Simulation summary

r2SCAN meta-GGA gives SrHgZn4 (P-6m2) an rms Fermi velocity of 8.31 10⁵ m/s, an ωp (E ∥ a) of 5.24 eV, an intraband plasma frequency for b-axis polarisation of 5.24 eV and an intraband plasma frequency for c-axis polarisation of 6.43 eV.
r2SCAN meta-GGA gives tetragonal RbNi2P2 (I4/mmm) an rms Fermi velocity of 6.22 10⁵ m/s, an ωp (E ∥ a) of 5.79 eV, an intraband plasma frequency for b-axis polarisation of 5.79 eV, an intraband plasma frequency for c-axis polarisation of 0.92 eV and an ωp,mid/ωp,min of 6.3.
r2SCAN meta-GGA predicts that cubic Cu12Al3Si4 (I-43d) has an rms Fermi velocity of 3.84 10⁵ m/s, an ωp (E ∥ a) of 3.35 eV, an intraband plasma frequency for b-axis polarisation of 3.35 eV and an intraband plasma frequency for c-axis polarisation of 3.35 eV.
r2SCAN meta-GGA gives rhombohedral ordered Mg0.25Zn0.75Au (R-3m) an rms Fermi velocity of 13.90 10⁵ m/s.